Computed values

a-InGaZnO4 obtained at a quenching rate of 3 K ps⁻¹, O atom (bonded to 1 Ga and 2 Zn; to 1 Ga and 3 Zn without the defect; 3.91 Å from the defect) at interstitial H (charge -1; as a hydroxyl; nearest metals Ga at 2.4 Å, Zn at 2.6 Å, Ga at 2.6 Å, In at 2.7 Å and In at 2.9 Å) | HSE06 on r2SCAN geometries (remark: such values missed their lab check; a learned potential made the glass; metals trap two of the electrons, and in HSE06 such forms are almost never as stable as charge +1; includes a lasting rearrangement of the glass) | ¹⁷O NMR quadrupolar coupling parameter C_Q: 4.00 MHz